Computed values

- o-HfO2 [#29], oxygen–hafnium divacancy, charge -1, spin 1/2, on the O site with 3 Hf at a mean 2.10 Å, about C1 symmetry: r2SCAN on HSE06 geometries (remark: this charge is never the stable one; the electron may be partly the host's own) combined contribution of all hafnium atoms to the net spin magnetisation -0.03 electrons, combined contribution of all oxygen atoms to the net spin magnetisation 1.03 electrons